We ran RPBE on the (001) surface of Mg1 Rh4 Te2 Zn1 [P4mm, No. 99] (slab: large) and found that its RPBE adsorption energy of H is -0.33 eV, its ΔE_OOH* (RPBE) is 4.67 eV and its H adsorption energy minus OOH adsorption energy (RPBE) is -4.99 eV.
When the (100) surface of C1 Mn3 Sn1 [Pm-3m, No. 221] (slab: large) is calculated with RPBE (remark: relaxed again into space group R-3m, with a volume 8% smaller than its try's), the RPBE adsorption energy of H is -0.14 eV, the RPBE adsorption energy of Cl is -1.11 eV and the ΔE_H* − ΔE_Cl* (RPBE) is 0.97 eV.
We ran RPBE on the (001) surface of Ge4 Sb4 Ti3 W1 [P4/nmm, No. 129] (slab: large) and found that its RPBE adsorption energy of H is -0.03 eV, its ΔE_OH* (RPBE) is 0.47 eV and its H adsorption energy minus OH adsorption energy (RPBE) is -0.50 eV.
We ran RPBE on the (001) surface of Pd2 Rh1 Sb1 Te2 [Pnma, No. 62] (slab: large) and found that its RPBE adsorption energy of H is 0.01 eV, its RPBE adsorption energy of S is 0.36 eV and its ΔE_H* − ΔE_S* (RPBE) is -0.35 eV.
We ran RPBE on the (10-10) surface of MgHf3N4 [P63/mmc] and found that its RPBE adsorption energy of H is -0.80 eV.
We ran RPBE on the (010) surface of Fe1 Mn5 N2 [Cmmm, No. 65] (slab: large) and found that its RPBE adsorption energy of H is -0.24 eV, its RPBE adsorption energy of N is -0.93 eV and its ΔE_H* − ΔE_N* (RPBE) is 0.70 eV.
When the (101) surface of Zn2SiS4 [I-42m] is calculated with RPBE, the RPBE adsorption energy of H is 1.55 eV.
When the (10-10) surface of Hg3 Ni1 [P-3m1, No. 164] (slab: large) is calculated with RPBE (remark: relaxed again to a volume 13% larger than its try's), the RPBE adsorption energy of H is 0.24 eV.
We ran RPBE on the (111) surface of Al1 B4 Fe3 [Pmmm, No. 47] (slab: large) and found that its RPBE adsorption energy of H is -0.50 eV, its RPBE adsorption energy of N is -0.61 eV and its ΔE_H* − ΔE_N* (RPBE) is 0.11 eV.
When the (001) surface of MgRuSi [P4/nmm] (slab: large) is calculated with RPBE, the RPBE adsorption energy of H is -0.34 eV, the ΔE_CO* (RPBE) is -0.62 eV and the H adsorption energy minus CO adsorption energy (RPBE) is 0.28 eV.
We ran RPBE on the (101) surface of Bi2 Ru1 [Pnnm, No. 58] (slab: large) and found that its RPBE adsorption energy of H is -0.22 eV, its RPBE adsorption energy of S is -0.48 eV and its ΔE_H* − ΔE_S* (RPBE) is 0.26 eV.
When the (010) surface of N5 Nb3 Ta1 [Cm, No. 8] is calculated with RPBE, the RPBE adsorption energy of H is 0.10 eV.
When the (10-10) surface of Mo5 N3 [P6_3/mmc, No. 194] (slab: large) is calculated with RPBE, the RPBE adsorption energy of H is -0.88 eV, the RPBE adsorption energy of N is -1.86 eV and the ΔE_H* − ΔE_N* (RPBE) is 0.97 eV.
When the (001) surface of Bi4 K1 Pt1 Rh3 Sr1 [Pm, No. 6] is calculated with RPBE (remark: relaxed again to a volume 8% larger than its try's), the RPBE adsorption energy of H is -0.13 eV, the RPBE adsorption energy of S is -1.03 eV and the ΔE_H* − ΔE_S* (RPBE) is 0.90 eV.
When the (210) surface of Cu1 In10 Li1 Rh8 [P4/m, No. 83] is calculated with RPBE (remark: relaxed again to a volume 8% larger than its try's), the RPBE adsorption energy of H is -0.31 eV.
When the (12-31) surface of Fe9 Nb2 Ni3 P7 [P-6, No. 174] is calculated with RPBE, the RPBE adsorption energy of H is -0.77 eV, the ΔE_OH* (RPBE) is -0.81 eV and the H adsorption energy minus OH adsorption energy (RPBE) is 0.03 eV.